Computed values

## Ag2Ti2SiGe (space group Pmn21), (100) surface, 7.6 Å film
DFT-LDA results
density of states within about 0.2 eV of the Fermi level: 0.956 states/eV per atom

## lanthanum platinum germanide (LaPtGe) (space group No. 109), (110) surface plane, film 7.6 angstroms in thickness
WC results
density of states within about 0.2 eV of the Fermi level: 0.749 states/eV per atom

## W2MoGe2Si4 (space group Imm2), (010) surface, 9.8 Å film
DFT (PBE) results
density of states within about 0.2 eV of the Fermi level: 0.568 states/eV per atom

## TaNb2C3 (space group Immm), (001) surface, 4.8 Å film
DFT (PBEsol) results
density of states within about 0.2 eV of the Fermi level: 0.600 states/eV per atom

## rock-salt ZrN (space group No. 225)
DFT (PBEsol) results
density of states within about 0.2 eV of the Fermi level: 0.328 states/eV per atom
mean Fermi velocity: 10.30 10⁵ m/s

## B20 NiSi
DFT-LDA results
density of states within about 0.2 eV of the Fermi level: 0.331 states/eV per atom

## PtSeTe (space group P3m1), (11-20) surface, 5.9 Å film
r2SCAN meta-GGA results
density of states within about 0.2 eV of the Fermi level: 0.299 states/eV per atom

## B2 AuZn (space group No. 221), (110) surface plane, film 11.2 angstroms in thickness
DFT (PBEsol) results
density of states within about 0.2 eV of the Fermi level: 0.263 states/eV per atom

## delafossite PdCoO$_{2}$, (11-20) surface plane, film 8.4 angstroms in thickness
DFT (PBE) results
density of states within about 0.2 eV of the Fermi level: 0.516 states/eV per atom

## C49-TiSi$_{2}$, (001) surface plane, film 7.2 angstroms in thickness
DFT-LDA results
density of states within about 0.2 eV of the Fermi level: 0.461 states/eV per atom

## HfNiSi2 (space group Pmn21), (100) surface, 7.7 Å film
WC results
density of states within about 0.2 eV of the Fermi level: 0.378 states/eV per atom

## B2 IrAl (space group Pm-3m), (110) surface, 4.2 Å film
DFT (PBE) results
density of states within about 0.2 eV of the Fermi level: 0.783 states/eV per atom